| Compound | Case | Functional | Remark | Electronic reaction energy [eV] | Reaction free energy with each gas at 1 bar (200 °C) [eV] | Reaction free energy with each gas at 1 bar (300 °C) [eV] | Reaction free energy with each gas at 1 bar (400 °C) [eV] |
|---|---|---|---|---|---|---|---|
| reaction Rh(EtCp)(cod)(g) + 15/2 N2H4(g) → Rh(s) + 15 HCN(g) + 18 H2(g) | cod: 1,5-cyclooctadiene | RPBE//rev-vdW-DF2 | this method missed its lab check, putting depositions too far uphill | 15.56 | -6.04 | -9.51 | -13.03 |
| reaction Mo(C6H6)(CO)3(g) + 3 N2O(g) → Mo(s) + C6H6(g) + 3 CO2(g) + 3 N2(g) | - | r2SCAN+rVV10//rev-vdW-DF2 | this method missed its lab check, putting depositions too far uphill | -8.47 | -10.47 | -10.86 | -11.25 |
| conversion of one RuO4(g) with 4 CH3CH(CH3)OH(g) to Ru(s), releasing 4 CH3C(CH3)O(g) and 4 H2O(g) | - | rev-vdW-DF2 | this method missed its lab check, putting depositions too far uphill | -3.47 | -6.28 | -6.81 | -7.34 |
| reaction Ir(Me-amd)(CO)2(g) → Ir(s) + CH3CHNCH3(g) + HCN(g) + 2 CO(g) + 1/2 H2(g) | Me-amd: N,N'-dimethylacetamidinate | RPBE//rev-vdW-DF2 | this method missed its lab check, putting depositions too far uphill | 2.75 | 0.03 | -0.46 | -0.95 |
| reaction MoH2Cp2(g) + 7 SiHCl3(g) → MoSi2(s) + 5 SiCl4(g) + 5 C2H2(g) + 4 H2(g) + HCl(g) | - | rev-vdW-DF2 | this method missed its lab check, putting depositions too far uphill | 10.07 | 4.98 | 4.05 | 3.10 |
| reaction Ti(CH3)2Cp2(g) + 4 SiH3Cl(g) → TiSi2(s) + 2 SiCl2(g) + 6 C2H4(g) + 2 H2(g) | - | optB88-vdW//rev-vdW-DF2 | this method missed its lab check, putting depositions too far uphill | 3.57 | 0.11 | -0.65 | -1.39 |
| reaction 2 Ru(tmm)(CO)3(g) + 3 SiH4(g) → Ru2Si3(s) + 4 C2H2(g) + 6 CO(g) + 8 H2(g) | tmm: trimethylenemethane | optB88-vdW//rev-vdW-DF2 | this method missed its lab check, putting depositions too far uphill | 10.52 | 0.84 | -0.92 | -2.69 |
| reaction Ni(CH2CHCH2)Cp(g) + 2 SiH3Cl(g) → NiSi(s) + 8/5 CpH(g) + SiCl2(g) + 16/5 H2(g) | - | rev-vdW-DF2 | this method missed its lab check, putting depositions too far uphill | -0.11 | -1.90 | -2.23 | -2.56 |